Simulation summary

At the MACE-MPA-0 (machine-learned potential) level, Cu3Au3Sn2 (space group P-6m2) shows a frequency of the lowest Γ-point optical mode (negative values denote imaginary frequencies) of 28.55 1/cm.
According to GGA-PBE, Ta2O5 (space group Cmmm) (+2% biaxial strain in the (100) plane, other dimensions held) has a frequency of the lowest Γ-point optical mode (negative values denote imaginary frequencies) of -207.7 1/cm, an average electronic part of the relative permittivity of 5.570 and a direction-averaged n(0) of 2.360. Experiment gives unstrained Ta2O5 (phase not stated) an electronic permittivity of 4.8 and a refractive index of 2.24 (single crystal, at 514.5 nm).
At the PET-MAD-S 1.6 (machine-learned potential) level, BC<sub>2</sub>InNa<sub>2</sub> (space group P-6m2, No. 187) shows a frequency of the lowest Γ-point optical mode (negative values denote imaginary frequencies) of -179.1 1/cm.
According to MACE-MPA-0 (machine-learned potential), cubic CaVO3 (space group Pm-3m) has a frequency of the lowest Γ-point optical mode (negative values denote imaginary frequencies) of -43.14 1/cm.
According to SevenNet-l3i5+D3(BJ) (machine-learned potential), HfSSe (space group P2<sub>1</sub>/m, No. 11) (uniaxial strain ∥ [001]: -1.6%) has a frequency of the lowest Γ-point optical mode (negative values denote imaginary frequencies) of 61.39 1/cm.
At the GFN1-xTB (tight binding) level, NbWS4 (space group P-6m2) (+1.5% biaxial strain in the (0001) plane) shows a frequency of the lowest Γ-point optical mode (negative values denote imaginary frequencies) of 14.66 1/cm.
According to LDA, Al<sub>2</sub>AsN (space group P4/mmm, No. 123) (uniaxial strain ∥ [100]: -1.5%) has a frequency of the lowest Γ-point optical mode (negative values denote imaginary frequencies) of -328.8 1/cm.
According to GGA-PBE, AsLiO<sub>2</sub> (space group R-3m, No. 166) has a frequency of the lowest Γ-point optical mode (negative values denote imaginary frequencies) of -228.9 1/cm.
At the SevenNet-0+D3(BJ) (machine-learned potential) level, HfMg<sub>2</sub>O<sub>6</sub>Si (space group R3, No. 146) shows a frequency of the lowest Γ-point optical mode (negative values denote imaginary frequencies) of 168.6 1/cm.
According to PET-OMAD-S (machine-learned potential), Bi<sub>6</sub>GaIn<sub>5</sub> (space group P-4m2, No. 115) has a frequency of the lowest Γ-point optical mode (negative values denote imaginary frequencies) of 24.12 1/cm.
At the PET-OMat-S (machine-learned potential) level, 4H-CSi (space group P6<sub>3</sub>mc, No. 186) (biaxially strained by +0.5% in the (0001) plane) shows a frequency of the lowest Γ-point optical mode (negative values denote imaginary frequencies) of 191.6 1/cm.
According to GGA-PBEsol, Ga2CS (space group R3m) (-2% uniaxial strain along [0001]) has a frequency of the lowest Γ-point optical mode (negative values denote imaginary frequencies) of 96.61 1/cm.
At the GFN1-xTB (tight binding) level, ordered Ga<sub>0.5</sub>Al<sub>0.5</sub>P (space group P3m1, No. 156) shows a frequency of the lowest Γ-point optical mode (negative values denote imaginary frequencies) of 82.21 1/cm.
According to GGA-PBE, Ag<sub>2</sub>Bi (space group P6/mmm, No. 191) has a frequency of the lowest Γ-point optical mode (negative values denote imaginary frequencies) of 21.94 1/cm.
According to GGA-PBEsol, S<sub>2</sub>Sn (space group Fd-3m, No. 227) (+2% strain along the [110] axis, no transverse cell relaxation) has a frequency of the lowest Γ-point optical mode (negative values denote imaginary frequencies) of 57.31 1/cm.
At the MACE-MPA-0 (machine-learned potential) level, hexagonal close-packed K shows a frequency of the lowest Γ-point optical mode (negative values denote imaginary frequencies) of 21.48 1/cm.